formula	space group	case	functional	E_surf [J m-2]
tetragonal SrIr4B4 (strontium iridium boride)	P4_2/n	(130) surface	r2SCAN	1.54
monoclinic Be2Si2As3P(210) slab	C2	-	r2SCAN	1.10
orthorhombic Hf-V-W compound HfVW(010) slab	Imma	-	r2SCAN	2.76
Cd2Sn2Sb3P	C2	(111) surface	r²SCAN+rVV10	0.55